DFT results

Formula	Space group	Theory	Remark	Net magnetic moment [μB/atom]
trigonal Bi2 C1 Zr2	P-3m1	r²SCAN+rVV10	-	0.00
orthorhombic ScAuAl intermetallic	Pnma	DFT (r2SCAN)	-	0.00
tetragonal sodium magnesium bismuth antimonide (Na4Mg2Bi2Sb3)	P4/nmm	DFT (r2SCAN)	-	0.00
trigonal calcium manganese gold phosphide (Ca2Mn2AuP3)	P3m1	r²SCAN+rVV10	-	0.01
Li2HgBr4	P-42m	DFT (PBEsol)	-	0.00
gurimite (Ba3V2O8)	-	DFT (r2SCAN)	-	0.00
cubic Os2MoAl intermetallic	Fm-3m	DFT (r2SCAN)	-	0.00
Pa3Ir	Cmcm	DFT (r2SCAN)	-	0.00
Ba2SnGeO6	Fm-3m	DFT (r2SCAN)	-	0.00
hexagonal sodium barium phosphide (NaBaP)	P-62m	DFT (r2SCAN)	-	0.00
willemite-II Si3N4	-	DFT (PBEsol)	-	0.00
BaCu7Tl3P16	P-43n	DFT (r2SCAN)	-	0.00
Zr2TiN4	R-3m	r²SCAN+rVV10	-	0.00
trigonal N7 Si5	P-3	DFT (r2SCAN)	-	0.00
hexagonal barium silicide (BaSi3)	P6_3/mmc	DFT (r2SCAN)	-	0.00
Bi2Po2Te	P-3m1	rev-vdW-DF2	-	0.00
1T-TaS2	P-3m1	DFT (r2SCAN)	-	0.00
tetragonal manganese fluoride (MnF4)	I4_1/a	r²SCAN+U	the magnetic order is undecided	0.00
tetragonal CaLaAgCd intermetallic	P4mm	DFT (r2SCAN)	the magnetic order is undecided	0.04
rhombohedral cesium rubidium silver antimonide (Cs2RbAg3Sb2)	R-3m	DFT (r2SCAN)	-	0.00
Zr5Tl3Sn	P63/mcm	DFT (r2SCAN)	-	0.00
orthorhombic H1 I1 O1	Pnma	r²SCAN+D4	-	0.00
rhombohedral zinc scandium gallium oxide (ZnScGaO4)	R3m	hybrid DFT (HSE06)	-	0.00
Sn6SiF16	C2/c	r²SCAN+rVV10	-	0.00